| crystal | functional | remark | result |
|---|---|---|---|
| protolytic elimination of CH4 from Sn(CH3)2Cl2 + HCl to form Sn(CH3)Cl3 in the gas phase | PBE0-D3(BJ)//ωB97X-D3(BJ) | the same calculation in ωB97M-V missed its lab check on activation energies | enthalpy of the singlet transition state relative to the separated reactants at 298 K 100.2 kJ mol⁻¹ |
| the reaction SiFI2* → SiFI* + I* on Si/Ti-terminated Ti5Si3(0001) | harmonic transition-state theory on rev-vdW-DF2 | this method missed its lab check on barriers; the program warned about an electronic state; the barrier may be far too high, as the path may not begin at the reactant's lowest pose | decadic logarithm of the forward rate coefficient in s⁻¹ at 200 °C 6.0; decadic logarithm of the forward rate coefficient in s⁻¹ at 300 °C 7.1; decadic logarithm of the forward rate coefficient in s⁻¹ at 400 °C 7.9; log10 of the reverse rate constant in s⁻¹ at 300 °C, per site at unit coverages -5.3 |